Calculated properties

When SiH3SiHSiH3 adsorbed on Co/Si-terminated CoSi(100) precovered with 3.4 CO per nm² (1.17 nm² cell) is calculated with rev-vdW-DF2 (remark: an adsorbate has partly split), the smallest bond length between Si of the adsorbate and Co of the surface is 2.22 Å, the shortest silicon-silicon bond from adsorbate to surface is 2.56 Å, the smallest bond length between H of the adsorbate and Si of the surface is 1.75 Å, the smallest bond length between H of the adsorbate and Co of the surface is 1.53 Å, the maximum Si-H bond length within the adsorbate is 1.79 Å and the max. Si-Si bond length (adsorbate) is 2.90 Å.